According to HSE06, AgBSe2 (I-42d, #122) has a formation energy of -0.15 eV per atom.